{"formula": "CH3C(CH2)(CH3)N adsorbed on Mo(110)", "xc": "r2SCAN+rVV10//rev-vdW-DF2", "remark": "the same calculation in rev-vdW-DF2 missed its lab check", "formation energy E_f with respect to gaseous CH4, NH3 and H2 [eV]": 1.37}
{"formula": "nitrogen incorporated in place of oxygen in a low-density amorphous InGaZnO4 network (mass density 4.75 g/cm³)", "case": "at an O site originally bonded to Ga at 1.83 Å, Ga at 1.85 Å, Zn at 1.90 Å, Fermi level at the conduction band minimum, against ½N2 and ½O2", "xc": "HISS", "remark": "a learned potential made the glass; not checked against measurements, and a related check on crystals missed; one site in one model", "formation energy at charge -1 [eV]": 4.31}
{"formula": "CH2C(CH)C(CH2)O adsorbed on Ru(10-11)", "xc": "RPBE//rev-vdW-DF2", "remark": "the same calculation in rev-vdW-DF2 missed its lab check", "formation energy E_f with respect to gaseous CH4, H2O and H2 [eV]": 6.12}
{"formula": "Ir(111) with adsorbed cyclo-C(CH)CHCHCHCH", "xc": "r2SCAN+rVV10//rev-vdW-DF2", "remark": "the same calculation in rev-vdW-DF2 missed its lab check", "formation energy referenced to gas-phase CH4 and H2 [eV]": 5.70}
{"formula": "adsorbed H atom on F-precovered Rh(111), F precoverage 13.9 × 10¹⁴ cm⁻²", "case": "1.01 nm² cell", "xc": "r2SCAN+rVV10//rev-vdW-DF2", "remark": "the same calculation in rev-vdW-DF2 missed its lab check on clean surfaces; an adsorbed atom has sunk below the surface; the slab's lower magnetic state isn't used", "energy of formation from H2(g) [eV]": 0.26, "coverage-induced change in adsorption energy from the clean surface (positive if weaker) [eV]": 0.90}